{"compound": "α-cristobalite SiO2(101) surface with 4.9 single silanol groups per nm²", "system": "band of the Si-O stretch of OH bonded to Si (mixed with the bend of OH bonded to Si; motion of the slab's own bonds; 5 modes per cell) at the reacting site before the step O-H* + Ir(EtCp)(cod) → O-Ir(cod)* + EtCpH (cod = 1,5-cyclooctadiene), 1.6 nm² surface cell", "method": "r2SCAN+rVV10", "remark": "such values missed their lab check in r2SCAN+rVV10", "intensity-weighted harmonic frequency ΣI_iω_i/ΣI_i [cm^-1]": 915, "ν̃_harm with H replaced by ²H [cm^-1]": 873}